Task: estimate the collision-limit rate theory on PW6B95-D3(BJ)//ωB97X-D3(BJ) result for the protolytic elimination of HCl from Ru(OH)Cl(CO)₃ + H₂O to form Ru(OH)₂(CO)₃ in the gas phase (remark: the same calculation in ωB97M-V missed its lab check on rates; no saddle was found, and the real rate may be far lower).
Answer: upper bound on log10(k_∞/cm³ molecule⁻¹ s⁻¹) at 100 °C -22.0, upper bound on log10(k_∞/cm³ molecule⁻¹ s⁻¹) at 200 °C -19.3, upper bound on log10(k_∞/cm³ molecule⁻¹ s⁻¹) at 300 °C -17.5 and upper bound on log10(k_∞/cm³ molecule⁻¹ s⁻¹) at 400 °C -16.2

Q: What does collision-limit rate theory on r2SCAN-D4//ωB97X-D3(BJ) give for the gas-phase protolysis ScBr3 + (CH3)2NNH2 → Sc(CH3N(CH3)NH)Br2 + HBr (remark: the same calculation in ωB97M-V missed its lab check on rates; no saddle was found, and the real rate may be far lower; the pair may be trapped as a complex)?
A: The upper bound on log10(k_∞/cm³ molecule⁻¹ s⁻¹) at 100 °C is -12.2, the upper bound on log10(k_∞/cm³ molecule⁻¹ s⁻¹) at 200 °C is -11.9, the upper bound on log10(k_∞/cm³ molecule⁻¹ s⁻¹) at 300 °C is -11.6 and the upper bound on log10(k_∞/cm³ molecule⁻¹ s⁻¹) at 400 °C is -11.4.

Q: What does collision-limit rate theory on PW6B95-D3(BJ)//ωB97X-D3(BJ) give for the gas-phase ligand exchange ScCp2Cl + Al(CH3)3 → Sc(CH3)CpCl + Al(CH3)2Cp (remark: not checked against measurements; no saddle was found, and the real rate may be far lower)?
A: The upper bound on log10(k_∞/cm³ molecule⁻¹ s⁻¹) at 100 °C is -28.7, the upper bound on log10(k_∞/cm³ molecule⁻¹ s⁻¹) at 200 °C is -24.4, the upper bound on log10(k_∞/cm³ molecule⁻¹ s⁻¹) at 300 °C is -21.6 and the upper bound on log10(k_∞/cm³ molecule⁻¹ s⁻¹) at 400 °C is -19.6.

Q: What does collision theory for hard spheres 5 Å across give for the gas-phase oxidative addition Ru(COD)(CO)₂ + Si₂H₆ → Ru(SiH₃)₂(COD)(CO)₂ (cod: 1,5-cyclooctadiene) (remark: not checked against measurements; no saddle was found, and the real rate may be far lower; may be far slower at low pressure)?
A: The upper bound on log10(k_∞/cm³ molecule⁻¹ s⁻¹) at 100 °C is -9.5, the upper bound on log10(k_∞/cm³ molecule⁻¹ s⁻¹) at 200 °C is -9.5, the upper bound on log10(k_∞/cm³ molecule⁻¹ s⁻¹) at 300 °C is -9.4 and the upper bound on log10(k_∞/cm³ molecule⁻¹ s⁻¹) at 400 °C is -9.4.

Task: estimate the collision-limit rate theory on ωB97M-V//ωB97X-D3(BJ) result for the protolytic elimination of HCl from AlCl₃ + CH₃CH₂OH to form Al(CH₃CH₂O)Cl₂ in the gas phase (remark: this method missed its lab check on rates; no saddle was found, and the real rate may be far lower; the pair may be trapped as a complex).
Answer: upper bound on log10(k_∞/cm³ molecule⁻¹ s⁻¹) at 100 °C -11.6, upper bound on log10(k_∞/cm³ molecule⁻¹ s⁻¹) at 200 °C -11.2, upper bound on log10(k_∞/cm³ molecule⁻¹ s⁻¹) at 300 °C -11.0 and upper bound on log10(k_∞/cm³ molecule⁻¹ s⁻¹) at 400 °C -10.8

Q: What does collision theory for hard spheres 5 Å across give for the gas-phase ligand exchange WH(O)Cl3 + BH3 → WH2(O)Cl2 + BH2Cl (remark: not checked against measurements; no saddle was found, and the real rate may be far lower)?
A: The upper bound on log10(k_∞/cm³ molecule⁻¹ s⁻¹) at 100 °C is -9.2, the upper bound on log10(k_∞/cm³ molecule⁻¹ s⁻¹) at 200 °C is -9.2, the upper bound on log10(k_∞/cm³ molecule⁻¹ s⁻¹) at 300 °C is -9.1 and the upper bound on log10(k_∞/cm³ molecule⁻¹ s⁻¹) at 400 °C is -9.1.

Task: estimate the collision-limit rate theory on CCSD(T)//ωB97X-D3(BJ) result for the protolytic elimination of HCl from Hf(NH₂)₃Cl + NH₃ to form Hf(NH₂)₄ in the gas phase (remark: the same calculation in ωB97M-V missed its lab check on rates; no saddle was found, and the real rate may be far lower).
Answer: upper bound on log10(k_∞/cm³ molecule⁻¹ s⁻¹) at 100 °C -24.1, upper bound on log10(k_∞/cm³ molecule⁻¹ s⁻¹) at 200 °C -20.9, upper bound on log10(k_∞/cm³ molecule⁻¹ s⁻¹) at 300 °C -18.7 and upper bound on log10(k_∞/cm³ molecule⁻¹ s⁻¹) at 400 °C -17.2

Task: estimate the collision-limit rate theory on PBE0-D3(BJ)//ωB97X-D3(BJ) result for the protolytic elimination of HCl from YCl₃ + HI to form YCl₂I in the gas phase (remark: the same calculation in ωB97M-V missed its lab check on rates; no saddle was found, and the real rate may be far lower).
Answer: upper bound on log10(k_∞/cm³ molecule⁻¹ s⁻¹) at 100 °C -10.1, upper bound on log10(k_∞/cm³ molecule⁻¹ s⁻¹) at 200 °C -9.9, upper bound on log10(k_∞/cm³ molecule⁻¹ s⁻¹) at 300 °C -9.8 and upper bound on log10(k_∞/cm³ molecule⁻¹ s⁻¹) at 400 °C -9.8

Task: estimate the collision-limit rate theory on ωB97M-V//ωB97X-D3(BJ) result for the vapor-phase conversion of NbHF₄ and BH₃ into NbH₂F₃ and BH₂F by exchange of ligands (remark: not checked against measurements; no saddle was found, and the real rate may be far lower).
Answer: upper bound on log10(k_∞/cm³ molecule⁻¹ s⁻¹) at 100 °C -11.8, upper bound on log10(k_∞/cm³ molecule⁻¹ s⁻¹) at 200 °C -11.1, upper bound on log10(k_∞/cm³ molecule⁻¹ s⁻¹) at 300 °C -10.7 and upper bound on log10(k_∞/cm³ molecule⁻¹ s⁻¹) at 400 °C -10.4

Task: estimate the collision-limit rate theory on ωB97M-V//ωB97X-D3(BJ) result for the vapor-phase conversion of NiCl₂ and Zn(C₂H₅)₂ into Ni(C₂H₅)Cl and Zn(C₂H₅)Cl by exchange of ligands (remark: not checked against measurements; no saddle was found, and the real rate may be far lower; one step's saddle wasn't found in DFT; needs a change of spin, so may be far slower; the pair may be trapped as a complex).
Answer: log10 of the upper limit to the high-pressure rate constant (cm³ molecule⁻¹ s⁻¹) for the singlet pathway at 100 °C -9.6, log10 of the upper limit to the high-pressure rate constant (cm³ molecule⁻¹ s⁻¹) for the singlet pathway at 200 °C -9.5, log10 of the upper limit to the high-pressure rate constant (cm³ molecule⁻¹ s⁻¹) for the singlet pathway at 300 °C -9.5 and log10 of the upper limit to the high-pressure rate constant (cm³ molecule⁻¹ s⁻¹) for the singlet pathway at 400 °C -9.5

Q: What does collision-limit rate theory on PBE0-D3(BJ)//ωB97X-D3(BJ) give for the vapor-phase conversion of SnCl₂ and Ga(CH₃)₃ into Sn(CH₃)Cl and Ga(CH₃)₂Cl by exchange of ligands (remark: not checked against measurements; no saddle was found, and the real rate may be far lower)?
A: The upper bound on log10(k_∞/cm³ molecule⁻¹ s⁻¹) at 100 °C is -10.2, the upper bound on log10(k_∞/cm³ molecule⁻¹ s⁻¹) at 200 °C is -10.0, the upper bound on log10(k_∞/cm³ molecule⁻¹ s⁻¹) at 300 °C is -9.9 and the upper bound on log10(k_∞/cm³ molecule⁻¹ s⁻¹) at 400 °C is -9.8.

Task: estimate the collision theory for hard spheres 5 Å across result for the insertion PtCl₂(CO)₂(g) + GeH₂(g) → Pt(GeH₂Cl)Cl(CO)₂(g) (remark: not checked against measurements; no saddle was found, and the real rate may be far lower; may be far slower at low pressure).
Answer: upper bound on log10(k_∞/cm³ molecule⁻¹ s⁻¹) at 100 °C -9.5, upper bound on log10(k_∞/cm³ molecule⁻¹ s⁻¹) at 200 °C -9.5, upper bound on log10(k_∞/cm³ molecule⁻¹ s⁻¹) at 300 °C -9.5 and upper bound on log10(k_∞/cm³ molecule⁻¹ s⁻¹) at 400 °C -9.4

Q: What does collision-limit rate theory on PW6B95-D3(BJ)//ωB97X-D3(BJ) give for the gas-phase ligand exchange TiH2I2 + SiH4 → TiH3I + SiH3I (remark: not checked against measurements; no saddle was found, and the real rate may be far lower; the pair may lose H2 instead)?
A: The upper bound on log10(k_∞/cm³ molecule⁻¹ s⁻¹) at 100 °C is -26.3, the upper bound on log10(k_∞/cm³ molecule⁻¹ s⁻¹) at 200 °C is -22.5, the upper bound on log10(k_∞/cm³ molecule⁻¹ s⁻¹) at 300 °C is -20.0 and the upper bound on log10(k_∞/cm³ molecule⁻¹ s⁻¹) at 400 °C is -18.3.

Q: What does collision-limit rate theory on r2SCAN-D4//ωB97X-D3(BJ) give for the protolytic elimination of HCl from In(OH)Cl₂ + H₂O to form In(OH)₂Cl in the gas phase (remark: the same calculation in ωB97M-V missed its lab check on rates; no saddle was found, and the real rate may be far lower)?
A: The upper bound on log10(k_∞/cm³ molecule⁻¹ s⁻¹) at 100 °C is -20.8, the upper bound on log10(k_∞/cm³ molecule⁻¹ s⁻¹) at 200 °C is -18.4, the upper bound on log10(k_∞/cm³ molecule⁻¹ s⁻¹) at 300 °C is -16.8 and the upper bound on log10(k_∞/cm³ molecule⁻¹ s⁻¹) at 400 °C is -15.7.

Task: estimate the collision theory for hard spheres 5 Å across result for the vapor-phase conversion of ReCl₅ and AlH(CH₃)₂ into ReHCl₄ and Al(CH₃)₂Cl by exchange of ligands (remark: not checked against measurements; no saddle was found, and the real rate may be far lower).
Answer: upper bound on log10(k_∞/cm³ molecule⁻¹ s⁻¹) at 100 °C -9.5, upper bound on log10(k_∞/cm³ molecule⁻¹ s⁻¹) at 200 °C -9.5, upper bound on log10(k_∞/cm³ molecule⁻¹ s⁻¹) at 300 °C -9.4 and upper bound on log10(k_∞/cm³ molecule⁻¹ s⁻¹) at 400 °C -9.4

Task: estimate the collision-limit rate theory on ωB97M-V//ωB97X-D3(BJ) result for the gas-phase reaction of IrCl(CO)₃ with CH₃CH(CH₃)OH to form Ir(CH₃CH(CH₃)O)(CO)₃ by proton transfer and HCl elimination (remark: this method missed its lab check on rates; no saddle was found, and the real rate may be far lower).
Answer: upper bound on log10(k_∞/cm³ molecule⁻¹ s⁻¹) at 100 °C -23.3, upper bound on log10(k_∞/cm³ molecule⁻¹ s⁻¹) at 200 °C -20.7, upper bound on log10(k_∞/cm³ molecule⁻¹ s⁻¹) at 300 °C -19.0 and upper bound on log10(k_∞/cm³ molecule⁻¹ s⁻¹) at 400 °C -17.8